DFT results

O_i in a-In-Ga-Zn-O (In:Ga:Zn = 3:1:1) (site forming a peroxide in charge state 0, one O bonded to Ga (1.97 Å) and In (2.19 Å), the other to Zn (2.01 Å) and In (2.20 Å)) was studied in r2SCAN (remark: a learned potential made the glass; not checked against measurements, and a related check on crystals missed; one site in one model), where its E(-2/0) - E<sub>VBM</sub> equals 0.62 eV. Within r2SCAN+rVV10, polar orthorhombic (Pca21) ZrO2 with Y on 3.12% of the cation sites, Ga on 3.12% of the cation sites and compensating vacancies on 1.56% of the O sites (stress-free, one quasi-random Zr30YGaO63 cell, uniform polarization reversal through the tetragonal structure) (remark: not checked against measurements) is found to have a polarization switching barrier of 23.9 meV per formula unit, a relative energy of the reversed state (initial state = 0, dopants not redistributed) of 21.0 meV per formula unit and a P<sub>s</sub> along c (ΔP/2) of 42.0 μC cm⁻².